Calculated properties

Σ3(111) GB in Cu with a vacancy at the large-volume site and S substituting for Cu at the small-volume site, in a 4× supercell by PET-MAD (a learned potential) -> ΔE_seg per defect -0.0975 eV, grain boundary excess volume 1.02 Å
oxygen on +8%-strained Li_ML/Au(111) by PET-MAD (a learned potential) -> O adatom adsorption energy (1/4 ML) -4.39 eV, adsorption energy E_ads of the O added between 1/4 and 1/2 ML -3.53 eV, differential Ead of O (θ from 1/2 to 1 ML) -2.23 eV, perpendicular O vibrational frequency at 1/4 ML 235 1/cm